Calculated properties

monoclinic CuCrTe4 (space group C2/m) by r2SCAN+rVV10 -> volume 25.5 Å³ per atom